Computed values

According to LAK, Hf2ZrSnO8 (Pm, No. 6) (remark: doubtful: it includes the strain energy of another functional's geometry) has a HfZrO4–HfSnO4 mixing energy (P21/m endmembers as reference) of 7.451 meV/atom.